DFT results

With DFT (PBEsol), we obtain for Ce2Mn3FeGe4 [C222, orthorhombic] a mean nearest-neighbour (NN) distance of manganese for a coordination number of 4 of 2.391 Å.